{"formula": "bare Si(100), with buckled dimers (p(2×2)) versus dried amorphous SiO2, with strained, exposed Si and 1.4 free OH per nm²", "case": "initial uptake of BCl3 with no inhibitor, at 10 Pa precursor", "xc": "transition-state theory on HSE06-D3(BJ)//r²SCAN+rVV10 (no better than guessing on published processes)", "remark": "r2SCAN+rVV10 missed its lab check on sticking probabilities; first steps on ideal surfaces, not a film's selectivity; one patch of a glass that a learned potential made; the slab has a lower form; this approach missed its lab check on selectivity; uptake on bare Si may be too high", "log10 of the uptake rate on bare Si over that on dried SiO2 (400 °C)": 2.5}